First-principles data

reaction MoHCp(CO)3* → MoH(cyclo[CCHCHCHCH])(CO)3* + H* on Mo(110) precovered with 11.4 O per nm², slab area 1.75 × 10⁻¹⁴ cm² per cell | rev-vdW-DF2 (remark: the layer has a lower arrangement that the search missed; the barrier may be far too high, as the path may not begin at the reactant's lowest pose) | C-H distance in the transition state (breaking bond): 1.62 Å | magnitude of the transition state's imaginary frequency (rigid slab): 856 cm-1 | net Bader charge on the adsorbate in the transition state: -1.28 e | zero-point correction to the forward barrier: -0.16 eV